{"compound": "InGaZnO4 in a low-density amorphous state at 5.53 g/cm³", "system": "O atom (bonded to 2 In and 2 Zn; 3.42 Å from the defect) at interstitial H (charge -1; as a hydroxyl; nearest metals Zn at 2.4 Å, Ga at 2.5 Å, In at 2.5 Å, In at 2.8 Å and Ga at 3.2 Å)", "method": "DFT (r2SCAN)", "remark": "not checked against measurements; a learned potential made the glass; metals trap two of the electrons, and in HSE06 such forms are almost never as stable as charge +1; includes a lasting rearrangement of the glass; without the cell's charged background, about 0.2 eV higher per unit of positive charge; with the core hole its sign may differ", "initial-state O 1s binding-energy shift (relative to its element's mean in the defect-free film) [eV]": -0.32, "initial-state O 1s binding-energy shift (relative to the same atom without the defect) [eV]": 0.03}